Calculated properties

aqueous cleavage of the Si-Si bond of Si(OSiH3)(SiH3)2-SiH3 (a cluster model of silicon under its native oxide) by F⁻, with 3 extra explicit water molecules and 1 M etchant, via an associative route / LC-ωPBE-D3(BJ)/SMD//B3LYP-D4 (remark: this method missed its lab check) / complexation free energy at 25 °C (reactant complex minus separated reactants) 31.9 kJ/mol / G(TS1) − G(separated reactants) for Si–F formation at 25 °C 61.8 kJ/mol / Gibbs free energy at 25 °C of adduct intermediate Int1 referenced to the infinitely separated reactants 45.2 kJ/mol / ΔG(IM2) relative to isolated reactants (bond cleaved, new group on central atom, T = 25 °C) 88.3 kJ/mol / TS3 Gibbs energy vs. free reactants (2 H transfers, 25 °C) 108.9 kJ/mol / Gibbs free energy of the product complex relative to the separated reactants at 25 °C -39.2 kJ/mol
the aqueous cleavage of the Si-O bond of Si(OSiH3)(OH)2-OSiH3 (a cluster model of SiO2) by HF, 6 further explicit waters, etchant at 1 mol/L, associative path / ωB97M-V/SMD//B3LYP-D4 (remark: this method missed its lab check) / complexation free energy at 25 °C (reactant complex minus separated reactants) 23.1 kJ/mol / G(TS1) − G(separated reactants) for Si–F formation at 25 °C 59.3 kJ/mol / Gibbs free energy at 25 °C of adduct intermediate Int1 referenced to the infinitely separated reactants 41.0 kJ/mol / Gibbs free energy change from the isolated reactants to the second transition state (involving 2 H transfers) at 25 °C 42.1 kJ/mol / Gibbs free energy change from the separated reactants to the second intermediate, an adduct, at 25 °C 38.4 kJ/mol / Gibbs free energy of the product complex relative to the separated reactants at 25 °C 16.9 kJ/mol
acid hydrolysis of the Si–C bond in the low-k organosilicate cluster model Si(OH)F2-CH3 by aqueous H3O⁺, with 3 extra explicit water molecules and 1 M etchant, via an associative route / r2SCAN-D4/SMD//B3LYP-D4 (remark: this method missed its lab check; probably too high, as the hydronium must stay beside the bond) / complexation free energy at 25 °C (reactant complex minus separated reactants) 27.8 kJ/mol / ΔG(INT) vs. separated reactants (adduct, 25 °C) 63.0 kJ/mol / G_rel of TS2 (Si–C scission + 3 H transfers, 25 °C, zero at isolated reactants) 171.3 kJ/mol / Gibbs free energy of the product complex relative to the separated reactants at 25 °C -44.8 kJ/mol
cleavage of the Ti–O bond by HF in water for the Ti(OH)2F-OTi(OH)3 cluster model of TiO2, pathway with the entering group first bound to the metal, at 1 M etchant with 3 more explicit waters / PBE0-D3(BJ)/SMD//B3LYP-D4 (remark: this method missed its lab check; includes the metal's uptake of water; the metal may hold too few waters; forms with a further bridge, which can be much lower, were left out) / complexation free energy at 25 °C (reactant complex minus separated reactants) -2.8 kJ/mol / free energy of TS1 (Ti–F formation with H transfer) relative to the isolated reactants at 25 °C 16.0 kJ/mol / ΔG(INT1) at 25 °C relative to separated reactants (scissile bond intact, incoming non-water ligand coordinated to the metal) -33.0 kJ/mol / TS2 free energy referenced to the free reactants (H-transfer step, T = 25 °C) -2.3 kJ/mol / free energy of intermediate 2, with the bond unbroken and a new non-aqua ligand on the metal centre, relative to the isolated reactants at 25 °C -8.5 kJ/mol / Gibbs free energy of TS3 (Ti-O bond cleavage) relative to the separated reactants at 25 °C 11.3 kJ/mol
aqueous cleavage of the Si-H bond of Si-H on the dimer of a nine-atom cage cut from Si(100) and capped with H (a cluster model of silicon) by F⁻, with 3 extra explicit water molecules and 1 M etchant, via an associative route / PBE0-D3(BJ)/SMD//B3LYP-D4 (remark: this method missed its lab check) / complexation free energy at 25 °C (reactant complex minus separated reactants) 31.3 kJ/mol / G(TS1) − ΣG(isolated reactants) at 25 °C (Si–O bond formation and 2 H transfers) 100.0 kJ/mol / Gibbs free energy at 25 °C of adduct intermediate Int1 referenced to the infinitely separated reactants 95.9 kJ/mol / Gibbs energy of the second transition state relative to the separated reactants (Si-F forms, Si-O breaks and 3 H transfers, 25 °C) 146.2 kJ/mol / Gibbs free energy change from the separated reactants to the second intermediate, an adduct, at 25 °C 54.1 kJ/mol / Gibbs energy of the third transition state relative to the separated reactants (Si-H breaks and H transfer, 25 °C) 129.8 kJ/mol
cleavage of the Al–O bond by H3PO4 in water for the Al(OH)F(H2O)-OAl(OH)2(H2O) cluster model of Al2O3, pathway with the entering group first bound to the metal, at 1 M etchant with 3 more explicit waters / ωB97M-V/C-PCM//B3LYP-D4 (remark: this method missed its lab check; includes the metal's uptake of water; the metal may hold too few waters; forms with a further bridge, which can be much lower, were left out) / complexation free energy at 25 °C (reactant complex minus separated reactants) -20.4 kJ/mol / G(TS1) − G(separated reactants) for Al–O formation at 25 °C -5.8 kJ/mol / ΔG of the intermediate vs. separated reactants (bond intact, new ligand other than H2O on the metal, 25 °C) -77.3 kJ/mol / ΔG(TS2, Al–O cleavage + H transfer) vs. separated reactants at 25 °C -31.8 kJ/mol / Gibbs free energy of the product complex relative to the separated reactants at 25 °C -33.7 kJ/mol
reaction of H3O⁺(aq) with the SiCN model cluster Si(NH2)3-CH2SiH3 that hydrolyzes the Si–C bond, with 3 extra explicit water molecules and 1 M etchant, via an associative route / LC-ωPBE-D3(BJ)/SMD//B3LYP-D4 (remark: this method missed its lab check) / complexation free energy at 25 °C (reactant complex minus separated reactants) -30.2 kJ/mol / G(TS1) − ΣG(isolated reactants) at 25 °C (Si–O bond formation and 2 H transfers) 20.6 kJ/mol / Gibbs free energy at 25 °C of adduct intermediate Int1 referenced to the infinitely separated reactants -87.2 kJ/mol / ΔG‡ of TS2 measured from the separated reactants at 25 °C (Si–O formation with 2 H transfers) -10.4 kJ/mol / Gibbs free energy change from the separated reactants to the second intermediate, an adduct, at 25 °C -92.4 kJ/mol / Gibbs energy of the third transition state relative to the separated reactants (Si-C breaks and H transfer, 25 °C) 54.4 kJ/mol
Si–O bond-breaking reaction of the SiO2 model cluster Si(OSiH3)(OH)2-OSiH3 with HO2⁻ (O–O bond retained) in water, with 3 extra explicit water molecules and 1 M etchant, via an associative route / LC-ωPBE-D3(BJ)/SMD//B3LYP-D4 (remark: this method missed its lab check) / complexation free energy at 25 °C (reactant complex minus separated reactants) -16.2 kJ/mol / G(TS1) − G(separated reactants) for Si–O formation at 25 °C 34.3 kJ/mol / ΔG(INT) vs. separated reactants (adduct, 25 °C) 5.4 kJ/mol / G_rel(TS2) at 25 °C (Si–O bond rupture, isolated reactants = 0) 56.6 kJ/mol / Gibbs free energy of the product complex relative to the separated reactants at 25 °C 14.7 kJ/mol
the aqueous cleavage of the Si-Si bond of SiH2(OH)-Si(OH)3 (a cluster model of silicon) by HF2⁻, 3 further explicit waters, etchant at 1 mol/L, associative path / PBE0-D3(BJ)/SMD//B3LYP-D4 (remark: this method missed its lab check) / complexation free energy at 25 °C (reactant complex minus separated reactants) -4.8 kJ/mol / free energy of TS1 (Si–F formation with H transfer) relative to the isolated reactants at 25 °C 52.6 kJ/mol / Gibbs free energy at 25 °C of adduct intermediate Int1 referenced to the infinitely separated reactants 3.4 kJ/mol / Gibbs energy at 25 °C of the second transition state, where the silicon–fluorine bond forms, referenced to infinitely separated reactants 82.6 kJ/mol / Gibbs free energy change from the separated reactants to the second intermediate, an adduct, at 25 °C 52.2 kJ/mol / Gibbs energy of the third transition state relative to the separated reactants (Si-Si breaks, 25 °C) 94.2 kJ/mol
aqueous cleavage of the Si-O bond of Si(OH)2F-OSi(OH)3 (a cluster model of SiO2) by water (helped by NH4⁺), with 3 extra explicit water molecules and 1 M etchant, via an associative route / ωB97M-V/C-PCM//B3LYP-D4 (remark: this method missed its lab check) / complexation free energy at 25 °C (reactant complex minus separated reactants) 8.6 kJ/mol / G(TS1) − G(separated reactants) for Si–O formation at 25 °C 40.9 kJ/mol / Gibbs free energy at 25 °C of adduct intermediate Int1 referenced to the infinitely separated reactants 41.3 kJ/mol / TS2 free energy referenced to the free reactants (H-transfer step, T = 25 °C) 64.1 kJ/mol / Gibbs free energy change from the separated reactants to the second intermediate, an adduct, at 25 °C 58.0 kJ/mol / relative Gibbs energy of the third transition state (hydrogen transfer, 25 °C, separated reactants = 0) 67.1 kJ/mol
water attack on cluster-modeled GeO2 (GeCl2(OH)-OGeH3) with Ge-O bond rupture in aqueous solution, neat H₂O, associative path, 3 added explicit H₂O / LC-ωPBE-D3(BJ)/SMD//B3LYP-D4 (remark: this method missed its lab check) / complexation free energy at 25 °C (reactant complex minus separated reactants) 15.8 kJ/mol / G(TS1) − G(separated reactants) for Ge–O formation at 25 °C 32.4 kJ/mol / Gibbs free energy at 25 °C of adduct intermediate Int1 referenced to the infinitely separated reactants 16.7 kJ/mol / TS2 free energy referenced to the free reactants (H-transfer step, T = 25 °C) 28.9 kJ/mol / Gibbs free energy change from the separated reactants to the second intermediate, an adduct, at 25 °C 27.6 kJ/mol / Gibbs free energy of the third intermediate (adduct) relative to the separated reactants at 25 °C 20.0 kJ/mol
aqueous cleavage of the B-N bond of B(OH)2-NHB(NH2)2 (a cluster model of boron nitride) by H3PO4, with 3 extra explicit water molecules and 1 M etchant, via an associative route / LC-ωPBE-D3(BJ)/SMD//B3LYP-D4 (remark: this method missed its lab check) / complexation free energy at 25 °C (reactant complex minus separated reactants) 4.2 kJ/mol / G(TS1) − G(separated reactants) for B–O formation at 25 °C 39.9 kJ/mol / Gibbs free energy at 25 °C of adduct intermediate Int1 referenced to the infinitely separated reactants 20.3 kJ/mol / TS2 free energy referenced to the free reactants (H-transfer step, T = 25 °C) 24.5 kJ/mol / Gibbs free energy change from the separated reactants to the second intermediate, an adduct, at 25 °C -5.0 kJ/mol / Gibbs free energy of TS3 (B-N bond cleavage) relative to the separated reactants at 25 °C 20.5 kJ/mol